Co3La (space group R-3m) by r2SCAN meta-GGA => max. atomic-sphere spin moment m_s 1.90 μ_B
V4Cr2Ga (space group R-3m) by r2SCAN meta-GGA => ε′(633 nm) 11, Im(ε) at 633 nm 26
AlSc2Li3S6 (space group C2/m) by r2SCAN meta-GGA => number of electrons in occupied 3d states per Sc atom 1.6, number of electrons in occupied 3p states per Al atom 1.7, number of electrons in occupied 3p states per S atom 5.0, band center ε_3p − E_VBM of occupied S states -2.14 eV
Sb3SeCl7 (space group Cm) by r2SCAN+rVV10 => mean atoms-in-molecules (AIM) basin volume for Sb 22.0 Å^3, mean atoms-in-molecules (AIM) basin volume for Se 31.6 Å^3, mean atoms-in-molecules (AIM) basin volume for Cl 32.9 Å^3
CoMgY2O6 (space group R-3) by HSE06 hybrid DFT => largest unsigned sphere-projected magnetic moment among cobalt sites 0.97 μ_B
In2Zn2Mg2La (space group R-3m) by r2SCAN meta-GGA => 450 nm reflectance 56 %, 550 nm reflectance 60 %, 633 nm reflectance 59 %, 650 nm reflectance 59 %
Ga3Ni2Ca2 (space group C2/m) by r2SCAN meta-GGA => interband contribution to ε_2 at 3 eV 10, interband contribution to ε_2 at 5 eV 6.7
Mo4GdNa5O16 (space group I4_1/a) by r2SCAN meta-GGA => Pugh ratio (K/G) 2.35, longitudinal sound velocity 4.60 km s⁻¹, S-wave velocity V_S 2.40 km s⁻¹, v_m 2.68 km s⁻¹, Debye temperature 329 K, minimum lattice thermal conductivity 0.89 W/mK
RhErSi (space group Pnma) by r2SCAN meta-GGA => ε′(633 nm) 5.5, Im(ε) at 633 nm 13
Ga6TaHf (space group P4/mmm) by r2SCAN meta-GGA => calculated bandgap energy 0.00 eV
KGdC2O6 (space group C2/c) by r2SCAN meta-GGA => band-gap shift per unit pressure 67.1 meV/GPa, calculated band gap volume deformation potential -3.52 eV, calculated a_V (lowest direct gap) -3.64 eV, relative change in magnetic moment per unit volumetric strain, (dM/M)/(dV/V) 0.01, hydrostatic bulk modulus 52.4 GPa
UHgLiCl6 (space group P312) by r2SCAN+rVV10 => E above hull 124 meV/atom, energy of cohesion 3.54 eV per atom, crystal density 3.72 g/cc, formation energy with SOC -1.743 eV per atom